When ZrMoP [P-62m] (under biaxial strain of -0.8% in the (0001) plane) is calculated with PBEsol, the perpendicular strain ε⊥ along the (0001) normal is 0.639 %.
When NiAs2O6 [P-31m] (under biaxial strain of +1% in the (0001) plane) is calculated with PBE, the perpendicular strain ε⊥ along the (0001) normal is -0.643 %.
When ordered MoS0.5Se0.5Te [P3m1] (under biaxial strain of +0.75% in the (0001) plane) is calculated with PBE+D3(BJ), the perpendicular strain ε⊥ along the (0001) normal is -0.306 %.
When Ge3Si3N8 [P-6] (-1% biaxial strain in the (0001) plane) is calculated with PBE, the perpendicular strain ε⊥ along the (0001) normal is 0.431 %.
When ordered Ga0.5Al0.5N [P3m1] (under biaxial strain of -3% in the (0001) plane) is calculated with PBEsol, the perpendicular strain ε⊥ along the (0001) normal is 1.510 %.
When ordered Mg0.5Zn0.5O [R3m] (under biaxial strain of +1.6% in the (0001) plane) is calculated with PBEsol, the perpendicular strain ε⊥ along the (0001) normal is -1.190 %.
We ran PBEsol on wurtzite InN (under biaxial strain of +1.5% in the (0001) plane) and found that its perpendicular strain ε⊥ along the (0001) normal is -1.214 %.
When TaSiC2 [P3m1] (+0.5% biaxial strain in the (0001) plane) is calculated with PBE, the perpendicular strain ε⊥ along the (0001) normal is -0.287 %.
When FePd [P63/mmc] (under biaxial strain of -1% in the (0001) plane) is calculated with PBEsol, the perpendicular strain ε⊥ along the (0001) normal is 0.724 %.
We ran PBE on PbSnO2 [R3m] (-3% biaxial strain in the (0001) plane) and found that its perpendicular strain ε⊥ along the (0001) normal is 3.122 %.
When MnP2FeO6 [R3] (-0.5% biaxial strain in the (0001) plane) is calculated with PBE, the perpendicular strain ε⊥ along the (0001) normal is 0.129 %.
We ran PBEsol on BaSb2O6 [P-31m] (under biaxial strain of -0.8% in the (0001) plane) and found that its perpendicular strain ε⊥ along the (0001) normal is 0.775 %.
When Ga8Se5S3 [P3m1] (-1% biaxial strain in the (0001) plane) is calculated with r2SCAN+D3(BJ), the perpendicular strain ε⊥ along the (0001) normal is 0.515 %.
When Li8HfO6 [R-3] (under biaxial strain of +0.8% in the (0001) plane) is calculated with PBEsol, the perpendicular strain ε⊥ along the (0001) normal is -0.467 %.
When InTe [P-6m2] (under biaxial strain of +0.75% in the (0001) plane) is calculated with PBE+D3(BJ), the perpendicular strain ε⊥ along the (0001) normal is -0.576 %.
We ran rev-vdW-DF2 on ordered MoSe0.25Te1.75 [P3m1] (under biaxial strain of +1.5% in the (0001) plane) and found that its perpendicular strain ε⊥ along the (0001) normal is -0.761 %.